Calculated properties

crystal	space group	system	experimental value	functional	result
RbPt4P	P-1, no. 2	-	-	r²SCAN	density 9.20 g/cm³; energy above competing phases 21 meV/atom; cohesive energy 4.79 eV/atom; states at Fermi level 0.29 per eV per atom
Te2Cl	C2/m	-	Te2Cl (Pnma): density = 5.08 g/cm³ (single crystal, X-ray density, X-ray diffraction)	r2SCAN+D4	density 5.00 g/cm³; energy above competing phases 43 meV/atom
PdCrTe2	P-3m1, no. 164	-	-	r²SCAN	density 7.78 g/cm³; energy above competing phases 91 meV/atom; cohesive energy 3.38 eV/atom; states at Fermi level 0.48 per eV per atom
YFe3Co2	Cccm, no. 66	-	-	r²SCAN	density 7.20 g/cm³; energy above competing phases 51 meV/atom; cohesive energy 4.70 eV/atom; states at Fermi level 0.60 per eV per atom
SrCoIn5	P4/mmm, no. 123	-	-	r²SCAN	density 7.22 g/cm³; cohesive energy 2.84 eV/atom; states at Fermi level 0.38 per eV per atom
beryllium arsenide (Be3As2)	Ia-3, no. 206	-	-	r2SCAN+rVV10	density 3.97 g/cm³; energy above competing phases 28 meV/atom; cohesive energy 3.70 eV/atom
Na5FeO3	Cm	-	-	r²SCAN	density 2.33 g/cm³; energy above competing phases 114 meV/atom; cohesive energy 3.29 eV/atom
wurtzite indium(III) phosphide	-	-	InP (F-43m): cohesive energy = 155 kcal/mol, or 3.36 eV per atom (four-coordinate structure); InP (cubic -43m, F-43m): density = 4.787 g/cm³	r²SCAN	density 4.70 g/cm³; energy above competing phases -277 meV/atom; cohesive energy 3.27 eV/atom
NiMn2(BO3)2	Pnnm, no. 58	-	-	r2SCAN+U	density 4.26 g/cm³
Mg3SbAs	P6_3mc, no. 186	-	-	r2SCAN+rVV10	density 3.40 g/cm³; energy above competing phases 18 meV/atom; cohesive energy 2.88 eV/atom
KSnP	P6_3mc, no. 186	-	-	r2SCAN+rVV10	density 3.60 g/cm³; energy above competing phases -43 meV/atom; cohesive energy 3.11 eV/atom
rubidium tetrachloropalladate (Rb2PdCl4)	P4/mmm, no. 123	-	-	r2SCAN+rVV10	density 3.18 g/cm³; energy above competing phases -10 meV/atom; cohesive energy 3.29 eV/atom
V3AlB2	Pmmn	-	-	r²SCAN	density 5.20 g/cm³; energy above competing phases 93 meV/atom; cohesive energy 5.63 eV/atom; states at Fermi level 0.52 per eV per atom
SrMo2P2	I4/mmm, no. 139	-	-	PBE	density 5.74 g/cm³; energy above competing phases 94 meV/atom; cohesive energy 4.87 eV/atom; states at Fermi level 0.64 per eV per atom
rhombohedral yttrium oxychloride	-	-	-	optB86b-vdW	density 4.07 g/cm³; energy above competing phases -108 meV/atom
neltnerite (CaMn6SiO12)	-	-	density = 4.65 g/cm³ (neltnerite, X-ray cell)	r2SCAN+U	density 4.59 g/cm³; energy above competing phases -12 meV/atom
Zr2BeB3	P6/mmm, no. 191	-	-	r²SCAN	density 5.65 g/cm³; cohesive energy 6.49 eV/atom; states at Fermi level 0.22 per eV per atom
tetragonal BaCoS2	-	-	-	r2SCAN+rVV10	density 4.89 g/cm³; cohesive energy 4.76 eV/atom
cupric chloride (CuCl2)	I-42d, no. 122	-	CuCl2 (C2/m): density = 3386 kg/m³, or 3.386 g/cm³ (298 K), cohesive energy = 192.4 kcal/mol (298 K)	r²SCAN	density 3.00 g/cm³; cohesive energy 2.83 eV/atom
Sc2Ni2Ga	Immm, no. 71	-	-	r²SCAN	density 5.84 g/cm³; energy above competing phases -21 meV/atom; cohesive energy 4.66 eV/atom; states at Fermi level 0.57 per eV per atom
disodium oxide (Na2O)	P4/nmm, no. 129	non-spin-polarized	Na2O (Fm-3m): density = 2.36 g/cm³; Na2O (antifluorite, Fm-3m): cohesive energy = 210.8 kcal/mol	r²SCAN	density 2.52 g/cm³; cohesive energy 2.91 eV/atom
TlCdVO4	P6_3, no. 173	-	-	r²SCAN	density 5.48 g/cm³; cohesive energy 4.60 eV/atom
sodium triniobate (NaNb3O8)	C2/c, no. 15	-	-	r²SCAN	density 4.86 g/cm³; energy above competing phases -14 meV/atom; cohesive energy 6.44 eV/atom
LiBi	P4/mmm	-	density = 7.43 g/cm³ (tetragonal, X-ray)	r2SCAN+D4	density 7.61 g/cm³; energy above competing phases 15 meV/atom; states at Fermi level 0.31 per eV per atom
12R-Ba4CeMn3O12	-	-	-	r2SCAN+U	density 6.19 g/cm³; energy above competing phases -9 meV/atom
Ba3CoO3I2	P-6m2	-	-	r2SCAN+U	density 5.25 g/cm³; energy above competing phases 14 meV/atom
CaReN3	R3c, no. 161	-	-	r²SCAN	density 7.33 g/cm³; cohesive energy 5.40 eV/atom
Ir2AsPS2	P2_1, no. 4	-	-	r²SCAN	density 9.73 g/cm³; energy above competing phases 8 meV/atom; cohesive energy 5.19 eV/atom
PdPb	Pm-3m, no. 221	-	-	r²SCAN	density 12.66 g/cm³; cohesive energy 3.62 eV/atom; states at Fermi level 0.43 per eV per atom
CsAu5Si2P8	Pm, no. 6	-	-	r²SCAN	density 6.35 g/cm³; energy above competing phases 29 meV/atom; cohesive energy 3.65 eV/atom
BaMnSi2O6	P21	-	-	r2SCAN+U	density 4.14 g/cm³; energy above competing phases 41 meV/atom
LiBeBO3	P2_1, no. 4	-	-	r²SCAN	density 2.91 g/cm³; energy above competing phases -2 meV/atom; cohesive energy 6.05 eV/atom